DFT results

According to r2SCAN+rVV10, amorphous indium-phosphorus-tellurium (16 at.% In, 12 at.% P and 72 at.% Te) (remark: a learned potential made the glass; this method failed its lab check; its conductivities tend to be low) has an Allen-Feldman thermal conductivity at 100 K of 0.123 W m⁻¹ K⁻¹, an Allen-Feldman thermal conductivity at 150 K of 0.127 W m⁻¹ K⁻¹, an Allen-Feldman thermal conductivity at 200 K of 0.129 W m⁻¹ K⁻¹, an Allen-Feldman thermal conductivity at 250 K of 0.130 W m⁻¹ K⁻¹, an Allen-Feldman thermal conductivity at 400 K of 0.130 W m⁻¹ K⁻¹ and an Allen-Feldman thermal conductivity at 500 K of 0.131 W m⁻¹ K⁻¹.